Simulation summary

Task: estimate the r²SCAN+rVV10 result for RuGe4 (P3121, no. 152) (remark: doubtful: it includes the strain energy of another functional's geometry).
Answer: energy of formation 0.0 eV/atom

Task: estimate the r²SCAN result for ReTi8 (I4/mmm, no. 139) (remark: without LO-TO splitting).
Answer: top optical phonon 273 cm-1

Task: estimate the PET-OMat-S (machine-learned potential) result for FeMgLiO3 (Imm2, no. 44) (uniaxial strain ε = +1.5% along [001]).
Answer: volume 9 Å³/atom

Task: estimate the PBEsol result for Ga3ZnLa (I-4m2, no. 119).
Answer: volume 19 Å³/atom

Q: What does HSE06 give for Sn2Pb3SSe4 (R3m, no. 160)?
A: The calculated band gap is 0.3 eV.

Q: What does PBEsol give for ZnPb5Se6 (C2/m, no. 12) (uniaxial strain ε = +3% along [001])?
A: The energy relative to the unstrained cell is 3.802 meV/atom and the uniaxial stress, positive in tension is 1.557 GPa.

Task: estimate the r²SCAN result for Cu2SnO2Te (Imm2).
Answer: volume 17 Å³/atom

Q: What does LDA give for Ga4PAsSb2 (Amm2)?
A: The elastic Debye temperature is 301.9 K.

Task: estimate the LDA result for In4P2AsSb (Pmm2).
Answer: energy of formation -0.1 eV/atom

Q: What does PBEsol give for Pd2Ge (P4/nmm, no. 129)?
A: The volume is 15 Å³/atom.

Task: estimate the PBEsol+DMFT result for CuCoRu6 (Pm-3, no. 200) (fixed Ru6CoAg cell).
Answer: largest lasting moment of a d shell in the paramagnet 0.804 μB, largest instantaneous moment of a d shell 1.678 μB and mass enhancement of the quasiparticles 1.629

Q: What does r²SCAN give for Al4Ir2Mn (R-3m, no. 166)?
A: The elastic constant C13 is 85.21 GPa, the elastic constant C33 is 299.0 GPa, the elastic constant C44 is 73.11 GPa, the largest spin moment on one atom is 3.617 μB, the Poisson's ratio (Hill average) is 0.283 and the longitudinal speed of sound in a polycrystal is 5.690 km/s.

Q: What does rVV10 give for SbS (C2/m, no. 12)?
A: The density of states within about 0.2 eV of the Fermi level is 0.139 states/eV per atom.

Q: What does r²SCAN give for NiMn2PdPt2Co2 (C2/m, no. 12)?
A: The energy of formation is -0.3 eV/atom.

Q: What does r²SCAN give for Sc4SeO2 (R-3m, no. 166)?
A: The volume is 16 Å³/atom.

Task: estimate the HSE06 result for PtNbGe (Pnma, no. 62).
Answer: density of states within about 0.4 eV of the Fermi level 0.423 states/eV per atom

Q: What does HSE06 give for Ni3Pd3Fe2 (Pmmm, no. 47) ((001) biaxial strain, ε = -3%)?
A: The density of states within about 0.2 eV of the Fermi level is 0.273 states/eV per atom, the spin polarisation near the Fermi level is -30.19 % and the largest spin moment on one atom is 3.574 μB.

Task: estimate the r²SCAN result for ordered Ga0.5Al0.5N (P3m1, no. 156) (ordering with P3m1 symmetry, 12% of pairs unlike).
Answer: density 4.746 g/cm³, mean distance to the nearest neighbour 1.910 Å, lattice constant a 3.147 Å and lattice constant c 20.36 Å

Task: estimate the r²SCAN result for ordered Cs2HgAs0.5Sb0.5 (Amm2, no. 38) (fixed Cs4Au2AsSb cell).
Answer: mean distance to the nearest neighbour 3.146 Å and mean distance from the Hg site to its 2 nearest neighbours 2.719 Å

Task: estimate the rMS-RPBEl result for NbAl2Co (I4/mmm) (no spin).
Answer: density of states within about 0.4 eV of the Fermi level 1.076 states/eV per atom

Q: What does PBEsol give for CrLaCl2F4 (I4/mmm, no. 139) (ferromagnetic order)?
A: The volume is 22 Å³/atom.

Task: estimate the HSE12s result for MgLi2SiS4 (I-4, no. 82).
Answer: calculated smallest direct gap 4.728 eV

Task: estimate the HSE06+D3 result for C2H9N4O4P (Cc, no. 9) (P = 2 GPa).
Answer: calculated band gap 6.5 eV

Q: What does LAK give for IrIn2 (Fm-3m) (on the lattice of IrPb2)?
A: The density of states within about 0.2 eV of the Fermi level is 0.533 states/eV per atom and the mean Fermi velocity is 7.623 10⁵ m/s.

Task: estimate the PET-OMat-S (machine-learned potential) result for open-framework Si (Si24) (under +2.25% shear between [010] and [100]).
Answer: energy relative to the unstrained cell 1.579 meV/atom and shear stress 1.028 GPa

Q: What does MACE-MPA-0 (machine-learned potential) give for CoGaGe (Pnma) (-0.75% biaxial strain in the (001) plane)?
A: The energy relative to the unstrained cell is 0.948 meV/atom and the mean in-plane stress, positive in tension is -1.380 GPa.

Q: What does PET-OMat-S (machine-learned potential) give for Sn4CuAg2Co (P3m1, no. 156)?
A: The shear modulus (Hill average) is 17.72 GPa, the Young's modulus (Hill average) is 49.03 GPa, the elastic constant C11 is 88.35 GPa, the elastic constant C12 is 71.25 GPa, the elastic constant C13 is 54.61 GPa and the elastic constant C33 is 93.98 GPa.

Task: estimate the PBEsol result for Pd3Ru (Pm-3m, no. 221) (fixed FePd3 cell).
Answer: calculated band gap 0.0 eV

Task: estimate the r²SCAN result for Ir3Co4Rh (P4mm) (at 4.5 GPa).
Answer: lattice constant a 2.697 Å, lattice constant c 13.68 Å, density 15.27 g/cm³, mean distance to the nearest neighbour 2.525 Å, shortest distance from Ir to its first shell of neighbours 2.579 Å and longest distance from Ir to its first shell of neighbours 2.697 Å

Task: estimate the HSE06 result for MnBSbO (Pmc21) (on the lattice of MnBAsO).
Answer: net moment 0.0 μB/atom

Q: What does optB88-vdW give for NiLaO3 (R-3c, no. 167) (uniaxial ε_[1-100] = +2.4%, ε⊥ = 0)?
A: The density of states within about 0.2 eV of the Fermi level is 0.341 states/eV per atom.

Task: estimate the MACE-MPA-0 (machine-learned potential) result for Al5CuFeLa (Imm2, no. 44) (under +4.5% shear between [001] and [010]).
Answer: energy relative to the unstrained cell 5.128 meV/atom and shear stress 2.077 GPa